Crystal	Case	Method	Remark	Shortest bond length Cu-Cu [Å]	Longest bond length Cu-Cu [Å]	Bond length Cu-B (to the adsorbate) [Å]
adsorbate-free Cu(111)	surface Cu atom (bonded to 9 Cu, and to B of the adsorbate; level with the adsorbate-free surface's top heavy atom; one of 2 alike) beside the adsorbed product of the step B2H6 → H* + B2H5* (B2H6 dissociates at its B-H bond), coverage = 1.14/nm2	r2SCAN+rVV10	the product may have lower forms	2.47	2.55	2.21